1. rhombohedral Cr2Se3, (0001)-plane biaxial strain: -2%: r2SCAN meta-GGA magnetic moment 1.2 Bohr magnetons per atom
2. Fr2CuCl5 (No. 123), (001)-plane biaxial strain: -0.75%: r2SCAN meta-GGA (remark: doubtful: the k-mesh, or the interpolation on it, may be too coarse) magnetic moment 0.1 Bohr magnetons per atom